Formula, Symmetry, System, Method, Result
Pd8AuSn2, No. 71, "(001) slab, 12.0 Å slab", hybrid DFT (HSE06), N(E) within ~0.2 eV of EF 0.284 states/eV per atom
BaPdCuGa2, No. 129, -, PET-OMat-S (machine-learned potential), heat of formation -0.4 eV atom⁻¹
HfTaGe, No. 129, "(001) slab, 14.8 Å slab", DFT (r2SCAN), average nearest-neighbor distance 2.737 Å; z_max − z_min of the slab's atomic positions 12.29 Å; separation of the closest pair of atoms 2.711 Å
ordered Hg0.4Zn0.6S0.8Se0.2, No. 8, "(010) slab, 7.9 Å slab", Stillinger-Weber (force field), surface energy γ 0.9 J/m2